Simulation summary

DFT (r2SCAN) gives a (110) slab of In2SrI4 (C2/m, monoclinic) (13.3 Å thin film) a calculated smallest direct gap of 2.929 eV.
hybrid DFT (HSE06) gives the (10-10) surface of Mg3Y3RhPd2 (P-62m) (6.3 Å film) a work function of 3.17 eV.
SOGGA gives the (001) surface of Sc5TiIn6 (Immm) (19.9 Å film) (remark: doubtful: it includes the strain energy of another functional's geometry) a surface formation energy of 1.15 J/m2.
DFT (r2SCAN) gives Na substituting for Ca in Ca2PdZn4Si3 (P-4m2) (1 in 8) a unit cell dimension a of 4.075 Å, a cell parameter along the c axis of 10.67 Å, a ⟨d_NN⟩ (dopant site, 16-fold coordination) of 3.239 Å and an atomic volume change ΔΩ/Ω_0 of -0.042 %.
DFT (PBEsol) gives ZnAu5Sr (I-4m2, tetragonal) a calculated E_gap of 0.00 eV.
DFT (r2SCAN) predicts that a neutral Fe vacancy (next to 11 Fe and 3 Ge) in Fe5Ge (P-3m1) (36-atom cell, Fe-rich) has a defect formation enthalpy ΔH_f of 0.99 eV.
DFT (PBEsol) gives potassium replacing titanium in cubic Laves phase TiCo2 (on 1 of 8 sublattice sites) a N(E) within ~0.4 eV of E_F of 1.339 states/eV per atom.
r2SCAN-L gives TaPd6Te (P4/mmm) a N(E) within ~0.4 eV of E_F of 0.507 states/eV per atom.
DFT (PBEsol) predicts that a (010)-oriented slab of Al2BAs3 (thickness ≈ 11 Å, indices referred to the ordered cell) has a unit cell dimension a of 3.757 Å, a unit-cell edge length b of 5.468 Å, a mean nearest-neighbour (NN) spacing of 2.225 Å and a distance between the outermost atomic planes of 9.619 Å.
DFT (PBEsol) predicts that Pd3Co4Fe3 (P3m1, trigonal) has a unit cell dimension a of 2.608 Å and a cell parameter along the c axis of 20.82 Å.
DFT (PBEsol) predicts that Mn4Ni3Co (Im-3m, cubic) has a formation energy per atom of 0.04 eV per atom.
DFT (PBEsol) gives a neutral Hg vacancy (5-fold site) in Hg2OCl (C2/c) (32-atom cell, from the pure elements) (remark: doubtful: it relaxed to a cell whose proportions differ from the given one's by over 8%) a defect formation enthalpy ΔH_f of 2.30 eV.
r2SCAN+rVV10 gives a (11-20) slab of Pd3Fe (R-3m, rhombohedral) (5.4 Å thin film) a magnetic moment of 1.06 Bohr magnetons per atom.
DFT (PBEsol) gives the neutral Zn vacancy (VZn) in H2ZnSO5 (C2/c, monoclinic) (36-atom host supercell) a M_tot per cell of 2 μ_B and a largest local spin magnetic moment μ_spin of 0.182 μ_B.
DFT (r2SCAN) predicts that a (11-20) slab of ordered Rb0.5K1.5NaAs (P3m1, trigonal) (13.3 Å thin film) has a CBM depth below vacuum of 2.45 eV.
hybrid DFT (HSE06) gives Ge substituting for Sn in TaSn2 (P3212) (1 in 18) (remark: doubtful: it includes the strain energy of another functional's geometry) a substitution energy E_sub of -0.25 eV.
DFT (PBEsol) predicts that a (0001)-oriented slab of Al2Ti6O (around 9 Å in thickness, indices relative to the ordered structure's axes, outermost Ti exchanged for Sn) has a mean nearest-neighbour (NN) spacing of 2.414 Å, a distance between the outermost atomic planes of 8.780 Å and a d_NN between a substituted site and the rest of the film of 2.969 Å.
DFT (r2SCAN) predicts that a neutral Al-on-Ga antisite (site 4 of 4) in Ga2Al2N3As (Cm) (32-atom cell) has a maximum host-atom displacement Δr_max of 0.070 Å.
DFT (PBEsol) predicts that Zn substituting for In in Mg2InGa (P4/mmm) (8.33% Zn) (remark: doubtful) has a N(E) within ~0.4 eV of E_F of 0.352 states/eV per atom.
DFT (r2SCAN) predicts that a Sn substitutional on P (SnP) in CdGeP2 chalcopyrite (1-in-16 replacement) has a M_tot per cell of 0.999 μ_B and a largest local spin magnetic moment μ_spin of 0.266 μ_B.
PET-OMat-S (machine-learned potential) gives Sn2Pd4Ca (I4/mcm, tetragonal) a B_0 of 99 GPa.
DFT (r2SCAN) predicts that Al5PSb4 (Cm) has a unit cell dimension a of 7.377 Å, a unit-cell edge length b of 21.37 Å and a cell parameter along the c axis of 4.263 Å.
DFT (LDA) gives a (010)-oriented slab of Rh5V (thickness of about 11 Å, with substitution of the outermost Rh by Pd) a N(E) within ~0.2 eV of E_F of 1.023 states/eV per atom.
DFT (PBEsol) gives a neutral Li interstitial in Ba3InSe4Cl (I4/mcm) (36-atom cell, from the pure elements) a defect formation enthalpy ΔH_f of 0.42 eV.
SevenNet-l3i5 (machine-learned potential) gives Lu4Sr2BaO9 (R32, rhombohedral) an elastic modulus C44 of 42.08 GPa, a max. Γ phonon freq. (computed cell) of 670.1 cm⁻¹, an E_mix (ref. Ba3Lu4O9 and Sr3Lu4O9, both R32) of -3.845 meV per atom, a Poisson's ratio (Hill) of 0.285, a longitudinal acoustic velocity (polycrystalline average) of 4.986 km/s and an isotropic aggregate V_S of 2.733 km/s.
BEEF-vdW gives a neutral Sb interstitial in LiCaSb (Pnma) (24-atom cell, from the pure elements) (remark: doubtful: it includes the strain energy of another functional's geometry) a defect formation enthalpy ΔH_f of 3.10 eV.
AM05 gives the (110) surface of AuAg5 (P4/mmm) (8.2 Å film) (remark: doubtful) a N(E) within ~0.2 eV of E_F of 0.293 states/eV per atom.
hybrid DFT (HSE06) gives a (010) slab of V2NiO6 (Amm2, orthorhombic) (5.3 Å thin film) a CBM depth below vacuum of 5.04 eV.
optB88-vdW gives a neutral C interstitial defect (C_i) in InRu3Zr2 (P4/mmm, tetragonal) (24-atom host supercell) a N(E) within ~0.4 eV of E_F of 0.401 states/eV per atom.
DFT (r2SCAN) gives Cu5Pt4Ge (P-1, triclinic) a unit cell dimension a of 4.452 Å, a unit-cell edge length b of 5.294 Å and a cell parameter along the c axis of 6.122 Å.
DFT (r2SCAN) gives AlSbO4 (C2/m, monoclinic) a formation energy per atom of -2.26 eV per atom.
HSEsol gives the (100) surface of Ag2CuSnSe4 (I-4) (8.8 Å film) (remark: doubtful: it includes the strain energy of another functional's geometry) a surface formation energy of 0.51 J/m2.